CaCd2S3 (space group No. 12), in the unit cell of CaMg2S3 by WC -> effective mass of electrons 0.41 mₑ